When gaseous BCl2(OH2) (name: aquadichloroboron) is calculated with ωB97X-D3(BJ), the B–Cl interatomic distance (central atom to ligand) is 1.797 Å, the B–O interatomic distance is 1.646 Å, the Cl–B–Cl angle is 118 degrees, the smallest ∠(Cl–B–O) is 104 degrees and the widest angle at boron between B–Cl and B–O bonds is 105 degrees. When an intermediate of the gas-phase ligand exchange RhCl3 + BH3 → RhHCl2 + BH2Cl (singlet, with both the old and the new bonds) is calculated with ωB97X-D3(BJ), the B–Cl separation for the bond created by the reaction is 1.93 Å and the Mayer bond index of the B-Cl bond that the reaction creates is 0.81. We ran ωB97X-D3(BJ) on the transition state for the gas-phase protolysis reaction BCl₃ + HI → BCl₂I + HCl (singlet pathway) and found that its r_B–Cl (breaking bond) is 1.98 Å, its breaking-bond B-Cl MBO is 0.84, its r_H–I (breaking bond) is 1.87 Å, its breaking-bond H-I MBO is 0.52, its interatomic distance R(B-I) of the incipient bond is 2.38 Å and its Mayer bond order of the incipient B···I bond is 0.79. When gas-phase ligand exchange between B(CH₃)₃ and AlCl₃ to form BCl(CH₃)₂ and Al(CH₃)Cl₂ is calculated with ωB97X-D3(BJ), the distance between the newly bonded B and Cl atoms in the first product is 1.78 Å, the Mayer's bond order for the new boron-chlorine bond in the first-listed product is 1.27, the net atomic charge of B in the first product by Hirshfeld partitioning is 0.20 e, the Al-C distance (new bond, second product) is 1.93 Å, the Al–C Mayer bond order in the second product (new bond) is 1.13 and the partial atomic charge of aluminum in the second product (Hirshfeld method) is 0.56 e.